Simulation summary

GGA-PBEsol predicts that a neutral arsenic interstitial in In2AlAs3 (space group P21) (48-atom cell, from the pure elements) (remark: doubtful) has a formation energy of 2.72 eV.